First-principles data

Calculations on monoclinic TiS<sub>3</sub>(001) grown on t-ZrO<sub>2</sub>(001) with r2SCAN+rVV10 with HSE06 band edges yield a valence offset (film less substrate) of 2.97 eV and a conduction offset (film less substrate) of -1.63 eV.

Calculations on cubic AlSb(110) grown on chalcopyrite-type ZnSnSb<sub>2</sub>(110) with r2SCAN+rVV10 with dielectric-dependent hybrid r2SCAN band edges (remark: not checked against measurements) yield a valence offset (film less substrate) of -0.62 eV and a conduction offset (film less substrate) of 0.74 eV.

Calculations on cubic AlAs(111)B grown on cubic AlP(111)A, coincidence cell 4 with HSE (remark: not checked against measurements) yield a valence offset (film less substrate) of 0.69 eV and a conduction offset (film less substrate) of 0.41 eV.

With r2SCAN+rVV10 with HSE06 band edges, we obtain for tetragonal SnO<sub>2</sub>(100) grown on tetragonal Si<sub>3</sub>Ge(110) [diamond structure (100)] a valence offset (film less substrate) of -3.08 eV and a conduction offset (film less substrate) of -1.05 eV.